Computed values

1. CoFe3P2 [Pmc21, No. 26]: r2SCAN meta-GGA μ_0M_s 0.90 T, spin polarisation at the Fermi level -26 %
2. Mo2NpLi2O10 [P-1, No. 2]: r2SCAN+U μ_0M_s 0.052 T
3. HfFe4Cu [F-43m]: r2SCAN meta-GGA μ_0M_s 1.29 T, spin polarisation at the Fermi level -17 %
4. RuMg6Te2 [P-62m, No. 189]: r2SCAN meta-GGA μ_0M_s 0.009 T, spin polarisation at the Fermi level 18 %
5. Pt5Co3 [Cmmm, No. 65]: r2SCAN meta-GGA μ_0M_s 0.85 T, spin polarisation at the Fermi level -42 %
6. Cu3Au-type RhMn3: r2SCAN meta-GGA μ_0M_s 0.80 T, spin polarisation at the Fermi level -53 %
7. Al2Cu4ZrSr [P-6m2, No. 187]: r2SCAN meta-GGA μ_0M_s 0.040 T, spin polarisation at the Fermi level 3 %
8. Fe14IrZn [Cmmm]: r2SCAN meta-GGA μ_0M_s 2.30 T, spin polarisation at the Fermi level -41 %
9. Yb3Ir4Ge13 [Pm-3n]: r2SCAN meta-GGA μ_0M_s 0.013 T, spin polarisation at the Fermi level -23 %
10. La6PdIn2 [P-62m]: r2SCAN meta-GGA μ_0M_s 0.049 T, spin polarisation at the Fermi level 27 %
11. Pu2NiCsS4 [Cmcm, No. 63]: r2SCAN meta-GGA μ_0M_s 0.52 T, spin polarisation at the Fermi level 100 %
12. ReTlBr6 [C2/c, No. 15]: r2SCAN+rVV10 μ_0M_s 0.097 T, spin polarisation at the Fermi level 100 %
13. Cd3Zr5 [P4/mmm, No. 123]: r2SCAN meta-GGA μ_0M_s 0.038 T, spin polarisation at the Fermi level -2 %
14. SnGa2Ba5 [I4/mcm, No. 140]: r2SCAN meta-GGA μ_0M_s 0.058 T, spin polarisation at the Fermi level 63 %
15. Nb6PtSb [Pm-3]: r2SCAN meta-GGA μ_0M_s 0.13 T, spin polarisation at the Fermi level -3 %
16. CuPtLa3 [C2/m, No. 12]: r2SCAN meta-GGA μ_0M_s 0.051 T, spin polarisation at the Fermi level -5 %